| Formula | System | Method | Remark | Result |
|---|---|---|---|---|
| a free-standing (110) film of 8 cation layers cut from tetragonal (P42/nmc) HfO2 | indexed on a 3.6 × 3.6 × 5.2 Å cell, in-plane lattice relaxed, with areas as cut, bare | r2SCAN+rVV10 | not checked against measurements; the k-mesh can miss a band edge | ionisation energy (mean of both faces) 7.71 eV; electron affinity (mean of both faces) 3.52 eV; computed band gap (counting any surface states) 4.18 eV |
| Pca2_1 Hf₀.₅Zr₀.₅O₂ (010) slab in vacuum (7 cation layers) | polar axis c, Hf and Zr in alternate planes, bare | HSE06 on r2SCAN+rVV10 geometries | this method missed its lab check; the k-mesh can miss a band edge | ionisation energy (from the bulk band edge, face with the higher vacuum level) 8.53 eV; ionisation energy (from the bulk band edge, face with the lower vacuum level) 8.46 eV |
| vacuum-separated ZrO₂ (011) slab containing 8 cation layers and constructed from the monoclinic structure (space group P21/c) | with 3 HF taken up on each face per 38 Å² cell | r2SCAN+rVV10 | the same calculation in HSE06 missed its lab check; sensitive to the arrangement of H; the k-mesh can miss a band edge | ionisation energy (from the bulk band edge, mean of both faces) 7.84 eV |